Computed values

According to HSEsol, A15 Mo3Ga in Pm-3n (remark: doubtful: the k-mesh, or the interpolation on it, may be too coarse) has a density of states within about 0.4 eV of the Fermi energy of 0.360 states/eV per atom.
According to DFT (PBEsol), Ca3Zn in P4/mmm has a density of states within about 0.4 eV of the Fermi energy of 0.932 states/eV per atom.
According to LAK, LaCePt8 in P4/mmm (periodic 1/1 multilayer) has a density of states within about 0.4 eV of the Fermi energy of 1.471 states/eV per atom.
According to r2SCAN meta-GGA, MoWN2 in P-6m2 (periodic 3/3 multilayer) has a density of states within about 0.4 eV of the Fermi energy of 0.547 states/eV per atom.